compound, space group, experiment, functional, result
Ba₃B₆O₁₁F₂, "P2₁, #4", -, DFT (r2SCAN), electron effective mass mn* (density of states) 0.69 m_e; effective conduction band density of states (300 K) 1.4e+19 cm⁻³; E_CB2 − E_CB1 0.33 eV; hole mass 21 m_e; mh* (DOS) 12 m_e; Nv at 300 K 1.1e+21 cm⁻³
Ba₂SrMoO₆, "Fm3̄m, #225", -, DFT (r2SCAN), CBM effective mass 0.90 m_e
V₂W₂Cr, "C2/m, #12", -, DFT (r2SCAN), minimum vanadium–chromium bond distance d_min 2.58 angstrom; minimum vanadium–tungsten bond distance d_min 2.59 angstrom; minimum tungsten–chromium bond distance d_min 2.60 angstrom
HgMnSe₂, "P3m1, #156", -, r2SCAN+rVV10, energy separation to the next valence band of the same spin 0.00 eV
NH₄PbI₃, "Pnma, #62", -, r2SCAN+rVV10, minimum nitrogen–hydrogen bond distance d_min 1.03 angstrom; minimum hydrogen–iodine bond distance d_min 2.73 angstrom; minimum lead–iodine bond distance d_min 3.11 angstrom
Sr₄Fe₃WO₁₂, "P4/mmm, #123", -, r2SCAN+U, calculated band gap including spin-orbit coupling 0.34 eV
Ba₂CaNpO₆, "P2₁/c, #14", Ba2CaNpO6 (phase not stated): formation enthalpy = -3159.3 kJ/mol (298.15 K), r2SCAN+U, formation energy per atom -3.30 eV per atom
HfNb₃O₆, "R3̄, #148", -, DFT (r2SCAN), bandgap pressure coefficient αP -9.6 meV/GPa; calculated derivative of the band gap with respect to ln V 1.46 eV; B 152 GPa